First-principles data

An In_Zn center in Ti2ZnMnO6 (space group R3, No. 146) (substituted fraction x = 1/4) was studied in DFT-PBEsol, where its substitution energy E_sub equals 1.15 eV.
Zn2AuPd5Ca8 (space group Fmm2, No. 42) was studied in DFT-PBEsol, where its E_form equals -0.58 eV/atom.
PtSnHfS6 (space group P312, No. 149) was studied in hybrid DFT (HSE06), where its electron band mass equals 0.90 m_e.
Within r2SCAN+rVV10, VNi6Ge6 (space group P6/mmm) is found to have a density of states within about 0.4 eV of the Fermi energy of 0.477 states/eV per atom, a spin polarisation in the vicinity of the Fermi level of -10.83 % and a maximum local spin moment of 2.079 Bohr magnetons.
Within hybrid DFT (HSE06), a neutral V_Zr center (site 1 of 2) in PdZrAs (space group P63/mmc, No. 194) (36-atom cell, chemical potentials of the pure elements) (remark: doubtful: it includes the strain energy of another functional's geometry) is found to have a ΔE_f of 2.73 eV.
A neutral Mg_i center in ordered Mg0.5Cd0.5S (space group R3m, No. 160) (32-atom cell, chemical potentials of the pure elements) was studied in MS-PBEl (remark: doubtful: it includes the strain energy of another functional's geometry), where its ΔE_f equals 1.83 eV.
The (11-20) surface of BaIrSbO6 (space group P312) (5.3 Å film) was studied in BLYP, where its CBM depth below vacuum equals 4.09 eV.
Within HSE12s, the (001) surface plane of IrSiTe (space group P21/c, No. 14) (t_film = 11.6 Å) is found to have a work function of 4.67 eV.
A Nb_Ti center in NiAs-type TiSe (substituted fraction x = 1/18) was studied in SevenNet-0 (machine-learned potential), where its substitution energy E_sub equals 0.86 eV.
The (100) surface plane of AlNaI4 (space group I-4, No. 82) (t_film = 10.7 Å) was studied in DFT-PBEsol, where its IP equals 6.43 eV.
Within hybrid DFT (HSE06), a neutral N_i center in Ag3Au (space group I4/mmm, No. 139) (supercell size: 32 atoms) (remark: doubtful) is found to have a density of states within about 0.4 eV of the Fermi energy of 0.268 states/eV per atom.
The (110) surface plane of PdPtHfMg (space group F-43m, No. 216) (t_film = 4.6 Å) was studied in r2SCAN+SOC, where its density of states within about 0.2 eV of the Fermi energy equals 0.632 states/eV per atom.
A Be_Si center (site 1 of 5) in SiC (space group P3m1, No. 156) (doped with 5% beryllium) was studied in DFT-PBEsol, where its 589 nm reflectivity equals 15.91 %, its n at 589 nm equals 2.322, its optical constant k at λ = 589 nm equals 0.101, its n at 193 nm equals 3.881 and its optical constant k at λ = 193 nm equals 1.993.
The (100) surface of CaPdBi (space group Pnma) (14.8 Å film) was studied in r2SCAN+SOC (remark: doubtful: it includes the strain energy of another functional's geometry), where its E_surf equals 0.84 J m-2.
A Nb_Ti center (site 1 of 5) in AlTi (space group P3m1, No. 156) (substituted fraction x = 1/20) was studied in DFT-PBEsol, where its substitution energy E_sub equals 0.29 eV.
YSO (space group Cmce) was studied in DFT (LDA), where its harmonic average of the effective mass of holes over crystal directions equals 0.587 m_e.